crystal & symmetry & system & theory & defect's formation energy in mid-gap, under the growth that favours it [eV] & interstitial's formation energy in mid-gap, from its element [eV] \\
\hline
Cu3Sm3Sb4 & I-43d & zinc in an interstitial position & the study of a defect (r2SCAN, against HSE06's band edges) & 2.30 & 2.04 \\